[GGA-PBEsol] CoCu intermetallic in P3m1, trigonal, Fe_Co (site 5 of 7), doped with 4.76% iron: density of states within about 0.4 eV of the Fermi energy = 0.810 states/eV per atom, spin polarization near the Fermi level = -51.41 %, total magnetic moment per cell = 33.74 Bohr magnetons, highest spin moment of any atom = 2.504 Bohr magnetons
[HSE06] Ca5Pt2 in C2/c: density of states within about 0.4 eV of the Fermi energy = 0.438 states/eV per atom
[OFR2] Ir5Co9 intermetallic in P3m1, trigonal, Ni_Ir (site 5 of 5), doped with 20% nickel: density of states within about 0.4 eV of the Fermi energy = 1.113 states/eV per atom, spin polarization near the Fermi level = -21.79 %, total magnetic moment per cell = 17.08 Bohr magnetons, highest spin moment of any atom = 1.778 Bohr magnetons
[mTASK] Zr3Ti2Pt3 in P63/mcm: density of states within about 0.4 eV of the Fermi energy = 0.721 states/eV per atom
[GGA-PBEsol] AlTi2C MAX phase, Cd_Ti, substituted fraction x = 1/16: density of states within about 0.4 eV of the Fermi energy = 0.469 states/eV per atom
[GGA-PBEsol] α-Cr2Ti, Cd_Ti, substituted fraction x = 1/8: density of states within about 0.4 eV of the Fermi energy = 0.854 states/eV per atom
[vdW-DF2] Fe3Ga intermetallic in Pm-3n, cubic, neutral Fe_Ga, supercell size: 32 atoms: density of states within about 0.4 eV of the Fermi energy = 0.827 states/eV per atom, spin polarization near the Fermi level = -13.60 %, total magnetic moment per cell = 54.54 Bohr magnetons, highest spin moment of any atom = 2.265 Bohr magnetons
[r²SCAN+SOC] TlSe-type InGaSe2 in I4/mcm: density of states within about 0.4 eV of the Fermi energy = 0.121 states/eV per atom
[SOGGA] Y2CoZn in P4/mmm, neutral Zn vacancy, 32-atom cell: density of states within about 0.4 eV of the Fermi energy = 0.812 states/eV per atom, spin polarization near the Fermi level = -8.62 %, total magnetic moment per cell = 4.599 Bohr magnetons, highest spin moment of any atom = 0.974 Bohr magnetons
[r²SCAN] La6As2P3Se in P-1, triclinic, neutral As_P (site 2 of 2), supercell size: 36 atoms: density of states within about 0.4 eV of the Fermi energy = 0.223 states/eV per atom
[HSE12s] yttrium rhenium silicide YRe4Si2 in P42/mnm, tetragonal, Ga_Si, substituted fraction x = 1/8: density of states within about 0.4 eV of the Fermi energy = 0.353 states/eV per atom
[GAM] titanium niobium tungsten nitride TiNbWN3 in P3m1, trigonal, neutral Nb_Ti, supercell size: 24 atoms: density of states within about 0.4 eV of the Fermi energy = 0.192 states/eV per atom